First-principles data

Cs2LiAsS4 in Fddd by hybrid DFT (HSE06) → theoretical lowest direct bandgap 3.27 eV, theoretical band gap with SOC 3.27 eV
V₃SeCl₇ in Cm by hybrid DFT (HSE06) → theoretical lowest direct bandgap 2.29 eV